Computed values

Compound	Space group	Case	Functional	Remark	Result
V3Ru	Cmcm, No. 63	(001) face, 10.4 Å slab	vdW-DF3-opt1	-	density of states within about 0.2 eV of the Fermi energy 0.991 states/eV per atom
Sr5Ca	Pmmn, No. 59	Ti_Ca center, sublattice concentration 1/4	HSE	doubtful	computed HOMO-LUMO gap 0.045 eV; total magnetic moment per cell 2 μ_B
Ba3RuCu2O9	P-3m1, No. 164	neutral Ru_Cu center, 30-atom cell, μi = μi(pure element)	r²SCAN+D3(BJ)-ATM	doubtful: it includes the strain energy of another functional's geometry	defect formation energy -3.2 eV
TiRhP	P-62m, No. 189	(10-10) face, 16.2 Å slab	SevenNet-l3i5 (machine-learned potential)	-	surface energy σ 1.2 J/m2